| compound | symmetry | system | theory | remark | electron effective mass [electron masses] |
|---|---|---|---|---|---|
| Pb2H2O2ClBr | P3m1, no. 156 | - | GGA-PBEsol | - | 0.51 |
| TiSnS4 | P2221 | 2 + 2 superlattice | r2SCAN meta-GGA | - | 0.90 |
| Gd2VAsO8 | Pmma | 2 + 2 superlattice | HISS | doubtful | 2.56 |
| NaSrSb | F-43m, no. 216 | - | DFT-LDA | - | 0.17 |
| Sr2CaMgPb2 | P21/c, no. 14 | 2:2 superlattice | r2SCAN meta-GGA | doubtful: the gap is so narrow that the bands may be inverted | 0.23 |
| bismuth orthoniobate (BiNbO4) | P2/c, no. 13 | - | mTASK | - | 1.36 |
| Sc2SeSF2 | P4mm | 1 + 1 superlattice | HSE06 hybrid DFT | - | 0.44 |
| ordered CdSi0.5Ge0.5N2 | P2221, no. 17 | 2:2 superlattice | GGA-PBEsol | - | 0.21 |